Compound & Symmetry & Case & Theory & Mean U_LR [eV] & Mean linear-response V (metal–ligand) [eV] & d-state share of the valence band edge calculated with PBEsol+U+V [%] \\
\hline
BiInNi$_{2}$O$_{6}$ & R3, #146 & element: Ni & PBEsol+U+V & 8.21 & 0.91 & 13 \\
MgNb2O6 & Pbcn & element: Nb & PBEsol+U+V & 4.04 & 1.07 & 2 \\
triclinic nickel metavanadate & - & element: Ni & PBEsol+U+V & 8.84 & 1.24 & 9 \\
pyrochlore iridate Y$_{2}$Ir$_{2}$O$_{7}$ & - & element: Ir & PBEsol+U+V & 5.08 & 1.11 & 43 \\
monoclinic aluminum niobate & C2/m, #12 & element: Nb & PBEsol+U+V & 4.02 & 1.01 & 1 \\